DFT results

Task: estimate the r²SCAN+rVV10 result for the band of the symmetric C-H stretch of CH3 bonded to Si (the lower in wavenumber of 2 such; one mode per cell) at the reacting site after the step O-H* + HfCl4 → O-HfCl3* + HCl on α-cristobalite SiO2(101) with 2.4 trimethylsilyl-capped oxygen atoms and 2.4 OH groups per nm² (1.6 nm² cell) (remark: such values missed their lab check in r2SCAN+rVV10; one of several forms of this termination; the product may have lower forms).
Answer: harmonic wavenumber 2964 cm-1, anharmonic wavenumber (Morse estimate) 2838 cm-1 and harmonic wavenumber with D in place of H 2135 cm-1